r²SCAN+rVV10 predicts that C₃H₆CrN₂O₆ (P2₁/m, #11) (at p = 0.5 GPa) has a b of 6.303 angstrom, a c-axis length of 8.062 angstrom, a volumetric mass density of 2.083 g/cc, a mean NN distance of 1.194 angstrom and a volume change of -2.877 %.
optPBE-vdW predicts that C₈H₄N₂Se₂ (P2₁/c, #14) has a hole eff. mass (directional harmonic avg.) of 3.599 m_e.